hexagonal GeO2, Hf dopant on a Ge site complexed with a Si dopant on a Ge site, charge 0, C1 symmetry, local vibrational mode: the highest of 9; DFT (r2SCAN) (remark: its lab check passed, but had no case like this; may lie within the host's longitudinal optical band); isotopic shift Δν in the harmonic approximation (³⁰Si relative to ²⁸Si at the Si atom of the defect): -9.0 cm-1; ¹⁶O → ¹⁸O isotope shift of the harmonic frequency for an O atom 1.62 Å from the defect Si atom: -8.2 cm-1
4H-SiC in P63mc, S on C's site next to interstitial H, on the quasi-cubic site of C, net spin 0 μB at charge +3 and 1 μB at charge +2; HISS (remark: a lower electronic state was found; it has rearranged away from the named sites; one charge is never the lowest (negative U); the pair isn't bound at some charges; one vibration describes it poorly; from an extrapolated curve; such values missed their lab check); Huang–Rhys factor in charge state +2, starting from the geometry of charge state +3: 16
single Sn atom adsorbed on monolayer 1T-SnS2; r²SCAN+rVV10 (remark: may depend on the cell and k-mesh); d_min(adatom–S) at the saddle point of the lowest-energy hopping path: 2.56 Å; height above the topmost atom of the clean surface at the saddle point of the lowest-barrier hop: 1.79 Å; Bader charge at the saddle point for the most favorable hop: 0.89 e; abs(ms) of the adatom from Hirshfeld partitioning, saddle point of the lowest-barrier hop: 0.34 μB
HfZrO4 in Pc, N dopant on an O site complexed with a Sr dopant on a Hf site, polar orthorhombic phase, Hf and Zr in alternate (001) planes, charge -1, on the O site with 2 Hf at 2.12 to 2.24 Å and 2 Zr at 2.15 to 2.26 Å, atom: Hf with 6 O at 2.00 to 2.25 Å and 1 N at 2.12 Å, 2.1 Å from the defect; r²SCAN ΔSCF (remark: such values missed their lab check, which had only other elements; the frozen core may make Hf's shifts 10 to 20% too large); Hf 4f core-level shift (CLS) referenced to the ideal bulk crystal: -0.48 eV; initial-state Hf 4f binding-energy shift with respect to the pristine crystal: -0.42 eV; screening contribution to the Hf 4f binding-energy shift with respect to the pristine crystal: -0.06 eV
zinc-blende InP in F-43m, Ni dopant on an In site, in its lowest form at each charge; hybrid DFT (HSE06); formation energy relative to the unstrained crystal at -1.5% hydrostatic volume strain, charge -1, Fermi energy at the valence band edge: -105 meV; formation energy relative to the unstrained crystal at +1.5% hydrostatic volume strain, charge -1, Fermi energy at the valence band edge: 97 meV; ΔEf at -2% biaxial strain in the (001) plane, lowest-energy defect orientation, q = -1, EF = E_VBM: -230 meV; ΔEf at +2% biaxial strain in the (001) plane, lowest-energy defect orientation, q = -1, EF = E_VBM: -43 meV; formation enthalpy change of the defect in charge state -1 with uniaxial loading along [110] to -1% strain, preferred orientation, Fermi energy at the valence-band edge: -95 meV; formation enthalpy change of the defect in charge state -1 with uniaxial loading along [110] to +1% strain, preferred orientation, Fermi energy at the valence-band edge: -27 meV
Zn at the Σ9 (111)/(-1-15) asymmetric [1-10] tilt boundary of an fcc Cu bicrystal, substituting for Cu 0.7 Å from the boundary plane, one solute atom per 1.00 nm²; DFT (r2SCAN) (remark: this method missed its lab check); E_seg vs. substitutional solute in bulk Cu (E_seg < 0: segregation favored): -0.04 eV
single adatom of Sn at a step of type A (square microfacet) on Zn(0001); transition-state theory on RPBE with r²SCAN+rVV10's prefactor (remark: the same calculation in r2SCAN+rVV10 missed its lab check on barriers); hopping rate per path along the step edge, at its foot, at 25 °C: 1.2e+08 s⁻¹; hopping rate per path along the step edge, at its foot, at 100 °C: 8.8e+08 s⁻¹; hopping rate per path along the step edge, at its foot, at 250 °C: 8.1e+09 s⁻¹; hopping rate per path along the step edge, at its foot, at 400 °C: 2.8e+10 s⁻¹
Co substituting for Ru at the coincidence interface of RuAl(110) with Ti-terminated TiN(111), one solute atom per 1.64 nm², matched at 13:21 surface cells, rotated by 11.3°, TiN strained by 1.7% and -1.2%; RPBE (remark: the same calculation in r2SCAN missed its lab check; an idealized interface, with no sites tried inside the TiN; the conductor would break within itself first); Rice-Wang change in work of separation per solute atom, solute on the RuAl fracture surface (negative if embrittling): 0.12 eV
α-cristobalite SiO2(101) with a single-silanol density of 4.9 nm⁻², band of the bend of OH bonded to B and Hf (mixed with the bend of OH bonded to Hf and Si; the lower in wavenumber of 2 such; one mode per cell) at the reacting site after the step B-O-H* + HfCl4 → B-O-HfCl3* + HCl (earlier: BCl3 binds at O-H and loses Cl as HCl, then H2O replaces the grafted group's Cl with OH, releasing HCl (twice)), 1.6 nm² cell; DFT-PBEsol (remark: such values missed their lab check in r2SCAN+rVV10; the product may have lower forms); harmonic normal-mode frequency: 520 cm-1
hydroxylated wurtzite ZnO(0001), with 5.6 bridging OH per nm², ordered monolayer of the silanetriol C10H7F17O3Si (O-H* + R-Si(OH)3 → O-Si(OH)2R* + H2O, R = 1H,1H,2H,2H-perfluorodecyl), 2.77 molecules per nm², 1 per cell; r²SCAN+rVV10 on rev-vdW-DF2 geometries (remark: this kind of calculation missed its lab check; the polar slab has an unscreened field; such changes were mostly too negative; the silanes aren't cross-linked; protons moved, so the layer isn't quite the equation's product; includes a rearrangement of the surface); surface-dipole contribution to the work function change on coating (vacuum-level step, no band bending): 3.40 eV
Ba/Mo co-doped tetragonal HfO2 (P42/nmc) with 3.12% Ba and 3.12% Mo on the cation sites, stress-free, one quasi-random Hf30BaMoO64 cell; DFT-PBEsol (remark: not checked against measurements); short lattice constant of the pseudocubic cell: 5.077 Å; pseudocubic lattice parameter bpc, with apc ≤ bpc ≤ cpc: 5.086 Å; length of the longest pseudocubic cell edge: 5.213 Å
amorphous In-Ga mixed oxide with a molar In-to-Ga ratio of 1:2, O atom (bonded to 1 In and 2 Ga at 1.85 to 2.15 Å), defect-free, quenched sample 3; DFT (r2SCAN) (remark: such values missed their lab check; a learned potential made the glass); C_Q(¹⁷O): 6.18 MHz; asymmetry parameter of the nuclear quadrupole interaction: 0.34
diamond-cubic Ge in Fd-3m, substitutional Al impurity complexed with interstitial F, at the measured lattice, charge 0, C1 but nearly Cs symmetry; RPBE (remark: the cell may be too small); Al-F bond distance at the defect in the 64-site cell with one k-point: 1.774 Å
gaseous SnH2(NMe3), name: dihydrido(trimethylamine)tin; G0W0@ωB97X-D3(BJ)//ωB97X-D3(BJ); binding energy of occupied level 1 counted down from the HOMO, degenerate levels counted once: 7.5 eV
F occupying the oxygen site in a-InGaZnO4, at an O site originally bonded to Zn at 1.96 Å, In at 2.03 Å, In at 2.08 Å; DFT (r2SCAN) (remark: a learned potential made the glass; not checked against measurements; one site in one model; one of its charges may have a lower form; the ion has left its site, so it's more like an interstitial near a neutral vacancy; includes a lasting rearrangement of the glass); (+/-) defect level below the bottom of the conduction band: -0.34 eV
amorphous Ga2O3, Ga atom (bonded to 4 O; 3.71 Å from the defect) at an O vacancy holding one H (charge -1; as H on metal; the missing O was bonded to 3 Ga; nearest metals Ga at 1.7 Å, Ga at 1.9 Å, Ga at 2.1 Å, Ga at 3.1 Å and Ga at 3.3 Å); HSE06 on r²SCAN geometries (remark: such values missed their lab check; a learned potential made the glass; metals trap two of the electrons; includes a lasting rearrangement of the glass); ⁷¹Ga quadrupole coupling constant (C_Q): -15.8 MHz
ScAl in Pm-3m, free-standing [111] nanowire (d = 0.58 nm), 8 atoms per repeat, as Al4Sc4; PBEsol on rescaled r²SCAN geometries (remark: partly reconstructed from the ideal cut); N(EF): 1.09 states/(eV atom)
baddeleyite (ZrO2), Mn dopant on a Zr site, charge +1, spin 2, about C1 symmetry; r²SCAN on HSE06 geometries; spin population summed over all Mn atoms: 2.85 electrons; spin population summed over all O atoms: 1.15 electrons; spin population summed over all Zr atoms: 0.00 electrons
θ-Al2O3 in C2/m, Zn migration by the vacancy mechanism, path: the lowest for long-range travel along one line, on Al's site, paired with a vacancy of Al, charge -4; hybrid DFT (HSE06) (remark: the pair may not be bound; a rival form or path lies close; not checked against measurements); lowest eigenvalue of the saddle-point elastic dipole tensor relative to the orientation-averaged ground state (positive for lattice expansion): 7.2 eV; middle eigenvalue of ΔP = P_saddle − ⟨P_ground state⟩, with ⟨ ⟩ the average over orientations (positive for lattice expansion): 13.0 eV; largest eigenvalue of ΔPij = Pij(saddle) − ⟨Pij(ground state)⟩ averaged over orientations (positive for lattice expansion): 29.0 eV
gaseous WO2Cl2, name: dichlorodioxotungsten; binary-encounter-Bethe (BEB) theory on G0W0 levels//ωB97X-D3(BJ) (remark: not checked against measurements); peak electron-impact TICS: 13.3 Å²; electron energy at the ionization cross section maximum: 82 eV
OsSi in Pm-3m; RPBE on rescaled r²SCAN geometries (remark: not checked against measurements); bulk Sharvin conductance per unit area in the [011] direction at room temperature: 0.481 ×10¹⁵ S/m²
pristine (111) facet of Ir, ordered monolayer of the carboxylic acid C8H8O2 (R-COOH → RCOO* + ½ H2, R = benzyl), 3.93 molecules per nm², 2 per cell; rev-vdW-DF2 (remark: this kind of calculation missed its lab check; such tilts were far too large); average chain tilt angle with respect to the surface normal: 57 °
an O vacancy with added 2 F near the interface of monoclinic HfO2(001) on amorphous SiO2, 0.5 Å into the monoclinic HfO2 from interface 2; hybrid DFT (HSE06) (remark: one site in one model); total spin magnetisation in charge state 0: 0.00 μB
AlN(10-10) surface without adsorbates, reaction Ga(C2H5)3(g) → Ga(C2H5)2* + C2H5* (dissociative adsorption; Ga(C2H5)2 goes to the N atom and C2H5 to the Al atom) at two top atoms that face each other across a trough (bare Al and bare N), 1.23 nm² cell; transition-state theory on rev-vdW-DF2//r²SCAN+rVV10 (remark: r2SCAN+rVV10 missed its lab check on barriers; a higher saddle may lie on the way); common logarithm of the rate constant in s⁻¹ for the adsorbed reactant to cross the barrier at 1100 °C: 11.7; common logarithm of the rate constant in s⁻¹ for the adsorbed reactant to cross the barrier at 1350 °C: 12.0; common logarithm of the rate constant in s⁻¹ for the adsorbed reactant to cross the barrier at 1600 °C: 12.1
bare tetragonal SrTiO3(001), SrO-ended, ordered monolayer of the amine C6H7N (R-NH2 → RNH2*, R = phenyl), 2.2 molecules per nm², 2 per cell; rev-vdW-DF2 (remark: not checked against measurements; protons moved, so the layer isn't quite the equation's product); SAM formation energy per molecule vs the unfunctionalized surface and gas-phase precursor (negative if exothermic): -1.17 eV; reaction energy per unit area relative to the uncoated surface and gas-phase molecules (negative = favorable): -2.6 eV/nm²
amorphous Al2O3/amorphous InGaZnO4 heterostructure, O atom (bonded to 3 Al at 1.77 to 2.00 Å; 2.2 Å from the defect's centre; 5.4 Å into the amorphous Al2O3 from the other interface) at an O vacancy (charge +2; 5.1 Å into the amorphous Al2O3 from the interface) in a stack; hybrid DFT (HSE06) (remark: one small model of the interface; includes a wider rearrangement of the stack); q_O (IAO, ground state): -0.87 e
amorphous In-Ga-Zn oxide (In:Ga:Zn = 2:1:3), H atom (neighbours Ga at 1.55 Å (which has 3 O), Zn at 1.97 Å (4 O); nearest O at 2.46 and 2.68 Å) at an O vacancy with one H 2.2 Å away (charge -1; as H on metal; the missing O was bonded to 1 Ga and 2 Zn; the metals nearest to the vacant site are In at 1.6 Å, In at 1.8 Å, Ga at 2.5 Å, Zn at 2.6 Å and Zn at 3.2 Å); DFT (r2SCAN) (remark: such values missed their lab check, which had only other elements; a learned potential made the glass; the structure isn't a minimum in HSE06; metals trap two of the electrons, and in HSE06 such forms are almost never as stable as charge +1; includes a lasting rearrangement of the glass); ²H QCC (C_Q): 0.090 MHz; asymmetry parameter of the nuclear quadrupole interaction: 0.10
an extra Tl atom in porous organosilicate glass (SiCOH) with two methyl groups to three Si, charge +1, mean over cells' lowest sites; DFT (r2SCAN) (remark: this method missed its lab check; the glass is a bond-switching model); dNN of Tl: 2.83 Å
amorphous In-Ga mixed oxide with a molar In-to-Ga ratio of 1:1, O atom (of a hydroxyl; neighbours Ga at 2.10 Å (which has 5 O), In at 2.19 Å (6 O), In at 2.28 Å (6 O); H at 0.975 Å; 0.98 Å from the defect) at interstitial H (charge +1; as a hydroxyl; nearest metals In at 2.5 Å, Ga at 2.7 Å, In at 2.7 Å, In at 2.8 Å and Ga at 2.9 Å), 1 eV broadening, energy scale calibrated to ZnO's measured peak; r²SCAN with half a core hole (remark: such values missed their lab check; a learned potential made the glass); oxygen K-edge XAS onset (0.25 Mb cross-section threshold): 533.86 eV; E_centroid (O K-edge XAS, 528–548 eV): 540.09 eV; O K-edge XANES peak energy (peak 1 of 3): 535.2 eV; position of the 2nd of 3 oxygen K-edge absorption peaks: 539.8 eV; O K-edge XANES peak position (peak 3 of 3): 542.5 eV
amorphous Ga-Zn mixed oxide with a molar Ga-to-Zn ratio of 2:1, Zn atom (neighbours O at 1.94, 1.95 and 1.98 Å; nearest metal Ga at 3.01 Å; 1.77 Å from the defect) at an O vacancy (charge +1; the missing O was bonded to 2 Ga and 1 Zn; nearest metals Ga at 1.6 Å, Zn at 1.8 Å, Ga at 3.1 Å, Zn at 3.3 Å and Ga at 3.5 Å); LAK on r²SCAN geometries (remark: not checked against measurements; a learned potential made the glass; the isotropic part lacks core polarization; this form is never the stable one in HSE06); ⁶⁷Zn isotropic hf coupling: 177 MHz; principal value of A(⁶⁷Zn) with the smallest magnitude: 169 MHz; intermediate-magnitude principal component of the zinc-67 hyperfine interaction: 171 MHz; principal ⁶⁷Zn hyperfine coupling constant of largest magnitude: 191 MHz
Mo in Im-3m, Ge solute atom at the (110) surface, unreconstructed, with the step along [1-11], on the vicinal (5 4 -1) surface with terraces 11.5 Å wide, one Ge per 8.1 Å of step, with Ge attached to the step as an adatom; DFT-PBEsol (remark: converged only to about 0.04 eV); work function minus that of the bare surface: 0.09 eV
near-interfacial V_N in an amorphous Al2O3/Si3N4 bilayer, both layers amorphous, 4.1 Å into the amorphous Si3N4 from interface 2, at a site bonded to 2 Si; hybrid DFT (HSE06) (remark: one site in one model); total spin magnetisation in charge state -1: 0.00 μB; shortest Si···Si separation across the vacancy, charge state -1: 2.55 Å